compound; space group; functional; remark; formation energy [eV per atom]
GaAl3As2Sb2; No. 8; PBEsol+D3(BJ); -; -0.16
Ti4Ru3Ag; No. 47; DFT (r2SCAN); -; -0.53
KAg2PTe4; I-42m; PET-OMat-S+D3(BJ) (machine-learned potential); doubtful: it relaxed to a cell whose proportions differ from the given one's by over 8%; -0.15
Sc3Ti3W2Zn4; No. 139; DFT (r2SCAN); -; -0.12
Ti2MoGeSi5; No. 5; r2SCAN+SOC; -; -0.46
Nb3W2Mo; No. 38; PET-OMat-S (machine-learned potential); -; -0.05
In3SbP3As; No. 38; DFT (r2SCAN); -; -0.14
CdGa4Sb4S; No. 160; DFT-LDA; doubtful: it includes the strain energy of another functional's geometry; -0.21